When rhombohedral CoRhF6(11-20) [#148] (9.9 Å film) is calculated with r²SCAN, the max. atomic spin moment m_s is 2.994 μB.
When monoclinic Pt8PdCu2 [#12] is calculated with PET-OMAD-S (machine-learned potential), the isotropic shear modulus μ (Hill approximation) is 65.57 GPa, the VRH-averaged elastic modulus E is 180.4 GPa, the polycrystalline Poisson's ratio ν (Hill average) is 0.376, the longitudinal wave velocity of the polycrystalline aggregate is 4.180 km s⁻¹, the transverse acoustic velocity v_T in polycrystalline form is 1.864 km s⁻¹ and the Debye temperature from elastic constants is 257.6 K.
We ran HSE on W substituting for Ca in K2NiF4-type Ca2SiO4 [I4/mmm] (1 in 10) (remark: doubtful: it includes the strain energy of another functional's geometry) and found that its ΔE_sub is 9.18 eV.
When a neutral scandium-on-yttrium antisite defect in orthorhombic YScGe2 [#26] (32-atom cell, from the pure elements) is calculated with LDA (remark: doubtful: it includes the strain energy of another functional's geometry), the ΔE_f is 0.34 eV.
We ran SevenNet-l3i5 (machine-learned potential) on tetragonal Zr8Bi(001) [#139] (4.2 Å film) and found that its surface formation energy is 0.99 J/m².
When an arsenic-on-selenium substitution (site 1 of 3) in orthorhombic ordered InSe0.75S0.25 [#44] (1 in 12) is calculated with LDA (remark: doubtful: it includes the strain energy of another functional's geometry), the ΔE_sub is 1.54 eV.
We ran BLYP on Mg6Pt5Ag [P2/m] (remark: doubtful: it includes the strain energy of another functional's geometry) and found that its formation enthalpy is -0.89 eV atom⁻¹.
We ran HSE on a neutral tellurium-on-selenium antisite defect in a sheet of Sb2SeTe2 (20-atom cell) (remark: doubtful) and found that its ionization potential is 5.44 eV.
When cubic radium fluoride(311) [#225] (9.5 Å film) is calculated with r²SCAN, the EA is 0.88 eV.
We ran GGA-PBEsol on a rhodium-on-niobium substitution in A15 Nb3Ir (1 in 24) and found that its DOS within ~0.4 eV of E_F is 0.787 states/eV per atom.
We ran rVV10 on a neutral germanium vacancy (site 2 of 3) in triclinic Ge3Sb2Se3Te3 [#1] (33-atom cell, from the pure elements) and found that its ΔE_f is 1.37 eV.
When orthorhombic ScTiGe4 [#38] is calculated with GGA-PBEsol, the calculated band gap is 0.00 eV.
We ran BEEF-vdW on a neutral Rb vacancy in RbBrCl2 [P63/mmc] (32-atom cell) and found that its calculated maximum bandgap in the neighbourhood of the Fermi energy is 2.551 eV and its calculated gap between the highest occupied and lowest unoccupied levels is 0.000 eV.
When tetragonal WNi3Zn2(110) [#123] (11.3 Å film) is calculated with HSE, the vacuum work function is 4.43 eV.
When a zinc-on-bismuth substitution in monoclinic YBiO3 [#15] (1 in 8) is calculated with r²SCAN, the net spin magnetic moment per cell is 1 μB and the max. atomic spin moment m_s is 0.299 μB.
We ran HSE12 on Ba3WO6 [C2/m] and found that its calculated min. direct gap is 4.924 eV and its m_h* (harmonic average over directions) is 1.729 m₀.